Computed values

We ran r2SCAN meta-GGA on a Zn atom (bonded to 4 O at 1.94 to 2.10 Å) (the lower in coupling of 2 such) in low-density non-crystalline InGaZnO₄ (mass density 5.24 g/cm³) (pristine structure from quench run 6) (remark: such values missed their lab check; a learned potential made the glass; the sign means little, as η is near 1) and found that its quadrupole coupling C_Q of ⁶⁷Zn is 17.4 MHz and its field-gradient asymmetry η is 0.90.